DFT results

According to ωB97X-D3(BJ), the reactant complex of the gas-phase ligand exchange VCl4 + Zn(C2H5)2 → V(C2H5)Cl3 + Zn(C2H5)Cl (doublet) has a Zn-Cl bond distance (bond that forms during the reaction) of 3.06 Å and a Mayer bond order of the Zn–Cl bond formed in the reaction of 0.05.
At the ωB97X-D3(BJ) level, the reactant complex of the gas-phase ligand exchange Ni(C2H5)Cl + Zn(C2H5)2 → Ni(C2H5)2 + Zn(C2H5)Cl (singlet) shows a Zn-Cl bond distance (bond that forms during the reaction) of 2.56 Å and a Mayer bond order of the Zn–Cl bond formed in the reaction of 0.31.